{"formula": "amorphous In-Ga-Zn oxide (In:Ga:Zn = 1:3:2)", "case": "O atom (bonded to 2 Ga and 1 Zn; 2.55 Å from the defect) at an O vacancy holding one H (charge +1; as H on metal; the missing O was bonded to 2 In, 1 Ga and 1 Zn; nearest metals In at 2.1 Å, In at 2.2 Å, Ga at 2.2 Å, Zn at 2.6 Å and Zn at 3.6 Å)", "xc": "r²SCAN", "remark": "not checked against measurements; a learned potential made the glass; without the cell's charged background, about 0.2 eV higher per unit of positive charge; with the core hole its sign may differ", "initial-state O 1s core-level binding energy shift relative to the O average in the defect-free film [eV]": 0.13, "initial-state O 1s core-level binding energy shift relative to the same atom in the defect-free structure [eV]": 0.45}